Computed values

1. Ba$_2$AlGa$_3$Se$_8$ (Pm, #6): r2SCAN meta-GGA volume 29 Å³ per atom